compound & system & theory & remark & result \\
\hline
a free-standing (100) film of 3 cation layers cut from polar orthorhombic (Pmn21) HfO2 & indexed on a 3.4 × 5.1 × 3.8 Å cell, bare & r2SCAN+rVV10 & not checked against measurements; it may have no barrier to the lower form; only metastable & mean bond length in cation layer 1 (counted from the surface, mean of both faces) 2.048 Å; mean bond length in cation layer 2 (counted from the surface, mean of both faces) 2.106 Å \\
nonpolar o-phase (Pbcn) Hf$_{0.5}$Zr$_{0.5}$O$_{2}$ (001) film with 6 layers of metal ions and vacuum on both sides & indices defined for lattice constants 5.0, 5.7, 5.2 Å, hafnium and zirconium occupying alternate planes, double-sided adsorption with 2 H$_{2}$O per side in a 28 Å² cell & r2SCAN+rVV10 & not checked against measurements & mean bond length in cation layer 1 (counted from the surface, mean of both faces) 2.090 Å; mean bond length in cation layer 2 (counted from the surface, mean of both faces) 2.091 Å; mean bond length in cation layer 3 (counted from the surface, mean of both faces) 2.089 Å \\
a free-standing (010) film of 6 cation layers cut from monoclinic (P21/c) ZrO2 & with 1 × (O added as a peroxide) on each face per 27 Å² cell & r2SCAN+rVV10 & not checked against measurements & mean bond length in cation layer 1 (counted from the surface, mean of both faces) 2.146 Å; mean bond length in cation layer 2 (counted from the surface, mean of both faces) 2.150 Å; mean bond length in cation layer 3 (counted from the surface, mean of both faces) 2.136 Å \\